Computed values

Task: estimate the HSE06 on r2SCAN geometries result for an O atom (bonded to 1 In, 1 Ga and 1 Zn; 3.21 Å from the defect) at interstitial H (charge +1; as a hydroxyl; nearest metals Zn at 2.4 Å, Zn at 2.5 Å, Zn at 2.6 Å, In at 2.7 Å and Zn at 2.9 Å) in amorphous InGaZnO4 (remark: such values missed their lab check; a learned potential made the glass; includes a lasting rearrangement of the glass; the sign means little, as η is near 1).
Answer: oxygen-17 quadrupolar coupling C_Q -2.84 MHz